Computed values

Within mBJ, ordered Ca0.5Sr0.5TiO3 in Amm2 is found to have an effective mass of electrons of 0.85 m_e. A sheet of Zr2SSe3 was studied in DFT-r2SCAN (remark: doubtful), where its effective mass of electrons equals 0.44 m_e. ordered Ge0.5Si0.5C in P3m1 was studied in DFT-PBEsol, where its effective mass of electrons equals 0.32 m_e. Within DFT-PBE, BaS2 in C2/c is found to have an effective mass of electrons of 0.44 m_e. ordered Sn0.25Ge0.25Si0.5O2 in Cmm2 (biaxial ε∥ = +1.6%, (100) plane) was studied in DFT-PBEsol, where its effective mass of electrons equals 0.28 m_e. Sc3GaAl2N6 in Amm2 (biaxial ε∥ = -1.2%, (100) plane) was studied in DFT-PBEsol, where its effective mass of electrons equals 0.61 m_e. ZnSiCl6 in P-3 was studied in DFT-PBE, where its effective mass of electrons equals 1.73 m_e. YIn2AlO6 in R3 (on the lattice of ScIn2AlO6) was studied in DFT-PBE, where its effective mass of electrons equals 0.33 m_e.